First-principles data

an isolated system of one neutral neon atom and one neutral cadmium atom (lowest of the calculated electronic states) was studied in scalar-relativistic r²SCAN, where its ε_HOMO(R = 1.8 Å) equals -4.91 eV, its ε_HOMO(R = 2 Å) equals -5.16 eV, its ε_HOMO(R = 2.2 Å) equals -5.35 eV, its ε_HOMO(R = 2.4 Å) equals -5.50 eV, its ε_HOMO(R = 2.6 Å) equals -5.61 eV and its ε_HOMO(R = 2.8 Å) equals -5.69 eV.